Calculated properties

Within r2SCAN+rVV10, C<sub>8</sub>H<sub>7</sub>ClO<sub>2</sub> [P2<sub>1</sub>/c, #14] is found to have an electron mass (at 3° from a) of 2.9 m_e, an electron mass (at 3° from the normal to the ab plane) of 3.6 m_e and an electron mass (along b) of 14 m_e.
the cesium rubidium europium chloride Cs<sub>2</sub>RbEuCl<sub>6</sub> [R-3m, #166] was studied in r2SCAN+rVV10, where its electron mass (in the ab plane) equals 25 m_e and its electron mass (along c) equals 18 m_e.
Within r2SCAN+rVV10, C<sub>11</sub>H<sub>19</sub>NO<sub>8</sub> [P2<sub>1</sub>, #4] is found to have an electron mass (along a) of 30 m_e.
K<sub>2</sub>LaSbTe<sub>4</sub> [P2/m, #10] was studied in r2SCAN+rVV10, where its electron mass (along b) equals 0.15 m_e, its electron mass (at 6° from a) equals 0.41 m_e and its electron mass (at 6° from the normal to the ab plane) equals 0.67 m_e.
Within r2SCAN+rVV10, FrH<sub>4</sub>I<sub>3</sub> [C2/m, #12] is found to have an electron mass (at 20° from [101]) of 0.32 m_e and an electron mass (along b) of 2.5 m_e.
Cd<sub>2</sub>P<sub>3</sub>Cl [C2/c, #15] was studied in r²SCAN, where its electron mass (at 2° from [101]) equals 0.31 m_e, its electron mass (at 5° from [10−1]) equals 0.38 m_e and its electron mass (along b) equals 0.52 m_e.
Within r2SCAN+U, the calcium manganese aluminum oxide Ca<sub>4</sub>Mn<sub>3</sub>AlO<sub>10</sub> [Pm, #6] is found to have an electron mass (along b) of 0.54 m_e, an electron mass (at 12° from c) of 0.59 m_e and an electron mass (at 12° from the normal to the bc plane) of 0.88 m_e.
the rubidium cerium scandium selenide Rb<sub>3</sub>Ce<sub>2</sub>ScSe<sub>6</sub> [C2/m, #12] was studied in r2SCAN+rVV10, where its electron mass (at 16° from [101]) equals 1.0 m_e, its electron mass (along b) equals 1.0 m_e and its electron mass (at 9° from [10−1]) equals 1.2 m_e.
MgGeB<sub>2</sub>O<sub>6</sub> [C2/c, #15] was studied in r²SCAN, where its electron mass (at 9° from the normal to the bc plane) equals 0.47 m_e, its electron mass (along b) equals 0.55 m_e and its electron mass (at 9° from c) equals 0.69 m_e.
Within r2SCAN+rVV10, Cs<sub>6</sub>SI<sub>2</sub>Cl<sub>2</sub> [C2/m, #12] is found to have an electron mass (at 18° from a) of 0.51 m_e, an electron mass (along b) of 0.53 m_e and an electron mass (at 18° from the normal to the ab plane) of 0.57 m_e.
Within r2SCAN+rVV10, the strontium selenide SrSe<sub>3</sub> [Pc, #7] is found to have an electron mass (at 6° from a) of 0.12 m_e, an electron mass (at 6° from the normal to the ab plane) of 1.7 m_e and an electron mass (along b) of 10 m_e.
Within r2SCAN+rVV10, Ta<sub>4</sub>OTe<sub>9</sub>I<sub>4</sub> [C2/c, #15] is found to have an electron mass (at 2° from a) of 1.8 m_e, an electron mass (along b) of 2.0 m_e and an electron mass (at 2° from the normal to the ab plane) of 22 m_e.
Within r²SCAN, NaAlP2O7 [P21/c] is found to have an electron mass (at 5° from a) of 0.49 m_e and an electron mass (across that direction) of 0.52 m_e.
CaTe2O5 [P21/c] was studied in r²SCAN, where its electron mass (at 5° from [101]) equals 0.69 m_e, its electron mass (along b) equals 0.89 m_e and its electron mass (at 5° from [10−1]) equals 2.3 m_e.
Within r2SCAN+rVV10, VC<sub>10</sub>O<sub>6</sub>N<sub>3</sub>H<sub>8</sub> [C2, #5] is found to have an electron mass (at 7° from c) of 3.0 m_e, an electron mass (at 7° from the normal to the bc plane) of 12 m_e and an electron mass (along b) of 20 m_e.
Tl3Ge2Br2Cl5 [I4/mmm] was studied in r2SCAN+rVV10, where its electron mass (in the ab plane) equals 0.20 m_e and its electron mass (along c) equals 19 m_e.
Hg2MnF8 [C2/m] was studied in r2SCAN+U, where its electron mass (at 2° from the normal to the bc plane) equals 1.5 m_e, its electron mass (along b) equals 2.5 m_e and its electron mass (at 2° from c) equals 4.7 m_e.
BaLaAgTeS<sub>2</sub> [Cmcm, #63] was studied in r2SCAN+rVV10, where its electron mass (along a) equals 0.47 m_e, its electron mass (along c) equals 1.1 m_e and its electron mass (along b) equals 2.7 m_e.
the sodium calcium plutonium bromide NaCa<sub>2</sub>PuBr<sub>8</sub> [P2/m, #10] was studied in r2SCAN+rVV10, where its electron mass (at 4° from [10−1]) equals 14 m_e and its electron mass (at 7° from [101]) equals 30 m_e.
Within r2SCAN+rVV10, C<sub>14</sub>H<sub>14</sub>CdN<sub>2</sub>O<sub>5</sub>S<sub>2</sub> [C2/c, #15] is found to have an electron mass (at 9° from the normal to the bc plane) of 2.1 m_e, an electron mass (along b) of 2.5 m_e and an electron mass (at 9° from c) of 7.8 m_e.
the mercury tin chloride Hg<sub>2</sub>SnCl<sub>2</sub> [R-3m, #166] was studied in r2SCAN+rVV10, where its electron mass (in the ab plane) equals 0.42 m_e and its electron mass (along c) equals 0.29 m_e.
Within r²SCAN, the rubidium barium magnesium fluoride RbBa<sub>2</sub>Mg<sub>2</sub>F<sub>9</sub> [R3m, #160] is found to have an electron mass (in the ab plane) of 0.47 m_e and an electron mass (along c) of 0.55 m_e.
Sr<sub>3</sub>LaMn<sub>2</sub>Ti<sub>2</sub>O<sub>12</sub> [R-3m, #166] was studied in r2SCAN+U, where its electron mass (in the ab plane) equals 2.0 m_e and its electron mass (along c) equals 2.0 m_e.
Rb<sub>2</sub>Pt(OH)<sub>6</sub> [R-3, #148] was studied in r²SCAN, where its electron mass (in the ab plane) equals 1.3 m_e and its electron mass (along c) equals 0.96 m_e.